DFT results

| crystal | symmetry | system | functional | remark | result |
|---|---|---|---|---|---|
| Cs2ZnSnTe4 | I-42m | (100) surface, 4.5 Å film | DFT-HSE06 | - | conduction band minimum below the vacuum level 3.3 eV |
| orthorhombic Nb2Cs5S4Br9 | Immm, orthorhombic | neutral H interstitial (H_i), 40 atoms/cell | DD-RSH-CAM | doubtful | theoretical max. energy gap near EF 2.582 eV |
| tetragonal Al3Co4Fe (110) surface | P4/mmm, tetragonal | 10.0 Å thick film | PET-OMat-S (machine-learned potential) | - | specific surface energy 2.1 J/m² |
| monoclinic bismuth oxyselenide (001) surface | C2/c, monoclinic | 11.5 Å thick film | DFT-HSE06 | - | nearest-neighbor distance averaged over all atoms 2.231 Å; geometric slab thickness excluding atomic radii 10.87 Å; shortest interatomic contact 2.067 Å |
| tetragonal Au4Pd2Ca | I4/mmm, tetragonal | - | DFT (LDA) | - | N(E) within ~0.2 eV of EF 0.372 states/eV per atom |
| tetragonal Al5NP4 | I-4, tetragonal | - | DFT-HSE06 | - | theoretical max. energy gap near EF 2.220 eV; theoretical energy of the lowest unoccupied state relative to the highest occupied state 2.220 eV |
| cubic V2Nb | Fd-3m, cubic | neutral Nb vacancy (Vac_Nb), 24 atoms/cell | v2-sregTM | doubtful: the average over energy may be far from the value at the Fermi level itself, and can even change the other way | N(E) within ~0.4 eV of EF 1.311 states/eV per atom |
| Cu2Ge | P4/nmm | (001) surface, 11.9 Å film | HISS | doubtful: it includes the strain energy of another functional's geometry | specific surface energy 0.9 J/m² |
| monoclinic calcium metatantalate | C2/m, monoclinic | neutral Ca vacancy (V_Ca), 36 atoms per supercell, pure elements as reference | DFT-HSE06 | - | E_form 11.9 eV |
| monoclinic NbTiHfSi6 | Cm, monoclinic | neutral Si vacancy (V_Si) (next to 4 Hf, 4 Si and 1 Ti), 36 atoms per supercell, pure elements as reference | r²SCAN-L | doubtful: it includes the strain energy of another functional's geometry | E_form 1.3 eV |
| Y3NiSn5 | P31m | Al substituting for Sn (9-fold site), 1 in 15 | r²SCAN+SOC | - | N(E) within ~0.4 eV of EF 0.553 states/eV per atom |
| hexagonal AlTaTi (10-10) surface | P6_3/mmc, hexagonal | 11.8 Å thick film | DFT-r2SCAN | - | specific surface energy 2.5 J/m² |
| CrAu12In3 | P4/mmm | - | SOGGA | - | N(E) within ~0.4 eV of EF 0.385 states/eV per atom; spin polarization P close to the Fermi level 0.78 %; largest local magnetic moment (spin contribution) 3.641 μ_B |
| Ca2Al2O5 | Fmmm | - | DFT (LDA) | - | theoretical max. energy gap near EF 3.462 eV; theoretical energy of the lowest unoccupied state relative to the highest occupied state 3.462 eV |
| orthorhombic Al7P2As5 | Imm2, orthorhombic | neutral As vacancy (V_As) (site 3 of 3), 28 atoms/cell | DFT-PBEsol | doubtful | M_tot per cell 0.500 μ_B; largest local magnetic moment (spin contribution) 0.050 μ_B |
| hexagonal In3Pt2La3 (10-10) surface | P-62m, hexagonal | 13.5 Å thick film | DFT-r2SCAN | - | N(E) within ~0.2 eV of EF 0.654 states/eV per atom |